Calculated properties

| Formula | Case | Functional | Remark | Ground-state partial charge on Si from Bader analysis [e] | Bader charge on Si in the core-hole state, including the charge of the hole [e] |
|---|---|---|---|---|---|
| bare Si0.5Ge0.5(100) in the p(2×2) buckled-dimer reconstruction | surface Si atom (bonded to 3 Ge, and to N of the adsorbate; 0.4 Å below the adsorbate-free surface's top heavy atom) beside reacted Sn(NMe2)4 (split into C6H18N3Sn (on Ge and Si) and C2H6N (on Si)), surface concentration Γ = 0.82 nm⁻² | r2SCAN on r2SCAN+rVV10 geometries | one random arrangement of the alloy; other products may be lower | 1.12 | 0.34 |